Simulation summary

With r2SCAN+rVV10, we obtain for the reaction Si-H* + Si(OEt)4 → Si-OEt* + SiH(OEt)3 (ligand's swap with surface hydrogen) on Si(100)-(2×1), with one H on each dimer atom (1.18 nm² cell) a ZPVE correction to ΔE‡ referenced to the adsorbed reactants of 0.01 eV, a ΔZPE (separated reactants → transition state) of 0.01 eV, a zero-point energy correction to the adsorption energy before reaction of 0.00 eV and a zero-point energy correction to the reaction energy (separated reactants to separated products) of 0.01 eV.

With r2SCAN+rVV10, we obtain for the etch step (*C)2(*CH)CH + HCl(g) → (*C)2CHCl + *CH2 (HCl breaking the C-C dimer bond) on mono-H-terminated diamond(100)-(2×1) with one H per dimer atom (1.01 nm² surface cell) (remark: the saddle covers only a later part of the step) a barrier ZPE correction (referenced to the adsorbed initial state) of 0.09 eV and a ΔZPE (separated reactants → TS) of 0.10 eV.

Calculations on the reaction SiMe3(NHSiMe3) → SiMe3* + NHSiMe3* (dissociative adsorption) on clean TiN(100) (1.16 nm² surface cell) with r2SCAN+rVV10 (remark: crowded by its periodic images; its electronic state is in doubt) yield a zero-point vibrational contribution to the activation energy out of the adsorbed precursor state of -0.02 eV and a ZPE(TS) − ZPE(separated reactants) of -0.02 eV.

Calculations on the reaction O-H* + GeH4 → O-GeH3* + H2 (first ligand exchange) on α-cristobalite SiO2(101) with 4.9 single silanols per nm² (1.63 nm² cell) with r2SCAN+rVV10 yield a ZPVE correction to ΔE‡ referenced to the adsorbed reactants of -0.12 eV, a ΔZPE (separated reactants → transition state) of -0.08 eV, a zero-point energy correction to the adsorption energy before reaction of 0.03 eV and a zero-point energy correction to the reaction energy (separated reactants to separated products) of -0.16 eV.

Calculations on the reaction BCl3(g) + H* → BCl2* + HCl(g) (exchange with a surface group; the two bonds swap partners) at a surface Sn atom next to Ge on Ge(001)-(2×1)-H surface (2.56 nm² surface cell) with r2SCAN+rVV10 yield a zero-point vibrational contribution to the activation energy out of the adsorbed precursor state of -0.08 eV, a ZPE(TS) − ZPE(separated reactants) of -0.04 eV, a zero-point energy correction to the adsorption energy before reaction of 0.05 eV and a zero-point energy correction to the reaction energy from the separated reactants to the separated products of -0.02 eV.

With r2SCAN+rVV10, we obtain for the ligand transfer F* + GaCl3 → Cl* + GaFCl2, which hands Cl to a top Al atom (originally bonded to 2 O and 2 F) on amorphous Al2O3 with 7.2 F per nm² (1.11 nm² cell) (remark: one patch of a glass that a learned potential made; the surface is metastable, as it has a lower form) a ZPE correction to E_a (from the adsorbed state) of 0.00 eV, a ΔZPE of the transition state relative to the separated reactants of 0.02 eV, a zero-point correction to the adsorption energy before reaction of 0.03 eV and a zero-point energy correction to the reaction energy, from separated reactants to separated products of -0.01 eV.

Calculations on the reaction AsH3(g) + CH3* → AsH2* + CH4(g) (exchange with a surface group; the molecule's H atom bonds to the surface group's C atom, and the rest of the molecule stays on the surface) at a surface In atom at the trench's edge on otherwise clean InAs(001) with the β2(2×4) reconstruction (H on an adjacent As, 2.96 nm² surface cell) with r2SCAN+rVV10 yield a zero-point vibrational contribution to the activation energy out of the adsorbed precursor state of -0.07 eV, a ZPE(TS) − ZPE(separated reactants) of -0.02 eV, a zero-point energy correction to the adsorption energy before reaction of 0.05 eV and a zero-point energy correction to the reaction energy from the separated reactants to the separated products of 0.08 eV.

With r2SCAN+rVV10, we obtain for the etch step (*N)TiF3 + HCl(g) → *NH + TiClF3(g) (HCl breaking the last Ti-N back bond; once the site has reacted with 2 HF; Ti in place of the reacting Si atom; the site also has a dative bond to *NH; the site also has a dative bond to *NH2) on NH₂/NH-terminated β-Si₃N₄(0001) (6.0 NH₂/nm², 6.0 NH/nm²) (1.50 nm² surface cell) (remark: a proton is already shared or passed in the adsorbed state; the reference surface relaxed to a lower form) a barrier ZPE correction (referenced to the adsorbed initial state) of -0.17 eV and a ZPE correction to the reactant adsorption energy of 0.18 eV.

Calculations on the etch step *HfBr + HBr(g) → *HfBr-Br + H (on 1 O), where Br is shared with Hf (HBr splitting its H-Br bond; once the site has reacted with 1 HBr) on clean (1̄11) facet of m-HfO₂ (1.31 nm² surface cell) with r2SCAN+rVV10 (remark: the saddle may be that of another motion) yield a zero-point correction to the activation barrier (from an intermediate) of 0.00 eV and a ΔZPE of the transition state relative to the separated reactants of 0.02 eV.

Calculations on the etch step SF6(g) → 2 F (each on 1 In) + SF4 (near the surface, with no covalent bond to it) (SF6 breaking its S-F bond) on clean InP(110) (1.47 nm² surface cell) with r2SCAN+rVV10 yield a ZPE correction to E_a (from the adsorbed state) of -0.14 eV, a ΔZPE of the transition state relative to the separated reactants of -0.13 eV and a zero-point correction to the adsorption energy before reaction of 0.01 eV.

With r2SCAN+rVV10, we obtain for the etch step (*Ge)GeBr3 + HCl(g) → *GeH + GeBr3Cl(g) (HCl breaking the last Ge-Ge back bond; once the site has reacted with 2 Br2) on Ge(100)-(2×1), with one Br on each dimer atom (1.28 nm² cell) (remark: includes the strain of a crowded layer; other bonds change too; the saddle covers only a later part of the step) a zero-point correction to the activation barrier (from the start of the path) of -0.08 eV and a ΔZPE (separated reactants → TS) of -0.06 eV.

Calculations on the reaction NH3(g) + CH3* → NH2* + CH4(g) (exchange with a surface group; the molecule's H atom bonds to the surface group's C atom, and the rest of the molecule stays on the surface) at a surface B atom next to N on otherwise clean (101̄0)-oriented GaN surface (H on an adjacent N, 1.32 nm² surface cell) with r2SCAN+rVV10 yield a zero-point vibrational contribution to the activation energy out of the adsorbed precursor state of -0.18 eV, a ZPE(TS) − ZPE(separated reactants) of -0.06 eV, a zero-point energy correction to the adsorption energy before reaction of 0.13 eV and a zero-point energy correction to the reaction energy from the separated reactants to the separated products of -0.04 eV.

Calculations on the reaction PH3(g) → PH2* + H* (dissociative adsorption; PH2 goes to the Ga atom and H to the As atom) at two bonded surface atoms (bare Ga and bare As) on clean GaAs(110), strained by −3.0% in its plane (1.27 nm² cell) with r2SCAN+rVV10 yield a zero-point vibrational contribution to the activation energy out of the adsorbed precursor state of -0.12 eV, a ZPE(TS) − ZPE(separated reactants) of -0.04 eV, a zero-point energy correction to the adsorption energy before reaction of 0.08 eV and a change in the product's energy relative to the separated reactants on including ZPE of 0.03 eV.

Calculations on the etch step *RuO3 + *Cl → RuO3Cl(g) (the Ru is an adatom, and takes Cl from the terrace) on Ru(101̄0) with 6.5 Cl/nm² on the terrace (0.92 nm² surface cell) with r2SCAN+rVV10 (remark: r2SCAN+rVV10's magnetism here may be an artefact) yield a zero-point correction to the activation barrier of 0.00 eV.

Calculations on the etch step HF(g) → F (on 1 Mo) + H (on 1 N) (HF splitting its H-F bond, starting over Mo and N) on bare beta-Mo₂N(001) (1.44 nm² surface cell) with r2SCAN+rVV10 (remark: its electronic state is in doubt; r2SCAN+rVV10's magnetism here may be an artefact; the surface is metastable, as it has a lower form) yield a ZPE correction to E_a (from the adsorbed state) of -0.09 eV, a ΔZPE of the transition state relative to the separated reactants of -0.04 eV, a zero-point correction to the adsorption energy before reaction of 0.05 eV and a zero-point correction to ΔE_r, infinitely separated reactants to product of 0.11 eV.

With r2SCAN+rVV10, we obtain for the reaction N2H4(g) → N2H3* + H* (dissociative adsorption; N2H3 goes to the In atom and H to the N atom) at two top atoms that face each other across a trough (bare In and bare N) on clean InN(10-10) (1.61 nm² cell) a zero-point vibrational contribution to the activation energy out of the adsorbed precursor state of -0.13 eV, a ZPE(TS) − ZPE(separated reactants) of -0.07 eV, a zero-point energy correction to the adsorption energy before reaction of 0.06 eV and a change in the product's energy relative to the separated reactants on including ZPE of 0.04 eV.